Calculated properties

r2SCAN predicts that an O atom (bonded to 2 In and 1 Ga; to 2 In, 1 Ga and 1 Zn without the defect; 3.52 Å from the defect) at an O vacancy (charge +2; the missing O was bonded to 1 In and 3 Zn; nearest metals In at 2.0 Å, Zn at 2.0 Å, Zn at 2.3 Å, Zn at 3.1 Å and Zn at 3.2 Å) in amorphous InGaZnO4 of low density (4.75 g/cm³) (remark: not checked against measurements; a learned potential made the glass; without the cell's charged background, about 0.2 eV higher per unit of positive charge; with the core hole its sign may differ) has an initial-state O 1s core-level binding energy shift relative to the O average in the defect-free film of -0.43 eV and an initial-state O 1s core-level binding energy shift relative to the same atom in the defect-free structure of -0.56 eV.